First-principles data

Formula; Space group; Case; Theory; Remark; Result
zincblende SZn; -; Cl substituting for S adjacent to Ag substituting for Zn, charge-state-specific ground-state geometry; r²SCAN; not checked against measurements; "transition level above valence band (+1/0) 0.01 eV; pressure coefficient of the transition level's height above the valence band (+1/0) -8 meV/GPa; pressure coefficient of the transition level's depth below the conduction band (+1/0) 67 meV/GPa"
MgAl2O4 spinel; Fd-3m; interstitial Co; r2SCAN with HSE06 band edges; "a lower state may be missing; less sure for a partly filled d or f shell; the host's gap may be too narrow"; "transition level above valence band (+2/+1) 3.81 eV; transition level below conduction band (+2/+1) 3.37 eV; transition level above valence band (+1/0) 6.04 eV; transition level below conduction band (+1/0) 1.14 eV; transition level above valence band (0/-1) 6.60 eV; transition level below conduction band (0/-1) 0.58 eV"
zincblende CdTe; F-43m; Tc substituting for Cd, total magnetization (μB): 4 for q = +1, 5 for q = 0; DD-r2SCAN; the spin is unsure; "transition level above valence band (+1/0) 0.27 eV; transition level below conduction band (+1/0) 1.53 eV"
α-quartz O2Si; -; Sn substituting for Si adjacent to F substituting for O, net spin moment: 0 μB for charge +1, 1 μB for charge 0, metastable defect configuration for charge +1; HSE06; it has rearranged away from the named sites; "transition level above valence band (+1/0) 3.79 eV; transition level below conduction band (+1/0) 4.03 eV"
ferroelectric orthorhombic HfO2; -; Ti substituting for Hf adjacent to Mg substituting for Hf, charge-state-specific ground-state geometry; r²SCAN; "the pair may not be bound; its two charges lie on unlike sites or axes; not checked against measurements"; "transition level above valence band (-2/-3) 3.74 eV; pressure coefficient of the transition level's height above the valence band (-2/-3) 29 meV/GPa; pressure coefficient of the transition level's depth below the conduction band (-2/-3) -18 meV/GPa"
Al8As7Sb; F-43m; Bi substituting for Al, ordered-alloy host, Wyckoff position 16e, coordinated by 4 As atoms (mean bond length 2.48 Å); DD-RSH-CAM; "spin-orbit coupling matters here, and is left out; a charge may not be stable"; "transition level above valence band (+2/+1) 0.29 eV; transition level below conduction band (+2/+1) 1.49 eV"
GaInO4Zn; P2/m; F interstitial adjacent to Al substituting for Ga, cation-ordered structure, total magnetic moment 3 μB for q = +2 and 2 μB for q = +1; HISS; "the same atoms are lower as another defect; this method missed its lab check"; "transition level above valence band (+2/+1) 0.55 eV; transition level below conduction band (+2/+1) 3.50 eV"
β-N4Si3; -; C substituting for N adjacent to B substituting for Si, N site, CN = 3 (Si), d_avg = 1.73 Å, M = 1 μB (q = +1), 0 μB (q = 0); r²SCAN; this method missed its lab check; "transition level above valence band (+1/0) 0.59 eV; transition level below conduction band (+1/0) 4.40 eV"
HfO4Zr; P-1; Co substituting for Hf, atomically ordered alloy; r2SCAN with HSE06 band edges; "less sure for a partly filled d or f shell; a charge may not be stable; the carriers may be the host's own; the host's gap may be too narrow; this method missed its lab check"; "transition level above valence band (-2/-3) 5.22 eV; transition level below conduction band (-2/-3) 0.15 eV"
4H-SiC; P63mc; vanadium (V, which isn't a vacancy) on Si's site next to a vacancy of C, on the hexagonal site of C and the hexagonal site of Si, net spin 0 μB at charge -1 and 1 μB at charge -2, in a metastable form at charge -2; HSE06; -; "transition level above valence band (-1/-2) 2.69 eV; transition level below conduction band (-1/-2) 0.45 eV"
rhombohedral FOY; -; Se substituting for O; HSE06; the host's gap may be too narrow; "transition level above valence band (+4/+2) 1.69 eV; transition level below conduction band (+4/+2) 4.95 eV; transition level above valence band (+2/0) 2.13 eV; transition level below conduction band (+2/0) 4.51 eV"
zincblende AlAs; F-43m; Al vacancy adjacent to Te substituting for As, charge-state-specific ground-state geometry; r²SCAN; not checked against measurements; "transition level above valence band (-1/-2) 0.90 eV; pressure coefficient of the transition level's height above the valence band (-1/-2) -6 meV/GPa; pressure coefficient of the transition level's depth below the conduction band (-1/-2) -14 meV/GPa"
Cd substitutional at the W site of freestanding single-layer 2H-WS2; -; -; r2SCAN+rVV10 + SOC; such values missed their lab check; "transition level above valence band (-1/-2) 2.02 eV; transition level below conduction band (-1/-2) -0.31 eV; transition level relative to the vacuum level (-1/-2) -3.71 eV"
substitutional Sb on the S site in freestanding GaS monolayer; -; -; rev-vdW-DF2; such values missed their lab check; "transition level above valence band (+1/0) -0.15 eV; transition level below conduction band (+1/0) 2.58 eV; transition level relative to the vacuum level (+1/0) -6.59 eV; transition level above valence band (0/-1) 0.83 eV; transition level below conduction band (0/-1) 1.60 eV; transition level relative to the vacuum level (0/-1) -5.62 eV"
bixbyite In2O3; -; Sn substituting for In adjacent to C substituting for O, charge-state-specific ground-state geometry; r²SCAN; "the pair may not be bound; its two charges lie on unlike sites or axes; not checked against measurements"; "transition level above valence band (+2/0) 1.52 eV; pressure coefficient of the transition level's height above the valence band (+2/0) -6 meV/GPa; pressure coefficient of the transition level's depth below the conduction band (+2/0) 40 meV/GPa"
Ga3AlP4; P-43m; Ir on Al's site, an ordered alloy; DD-RSH-CAM; "spin-orbit coupling matters here, and is left out; less sure for a partly filled d or f shell; a lower state may be missing; a charge may not be stable"; "transition level above valence band (+1/0) 1.09 eV; transition level below conduction band (+1/0) 1.28 eV; transition level above valence band (0/-1) 1.12 eV; transition level below conduction band (0/-1) 1.25 eV"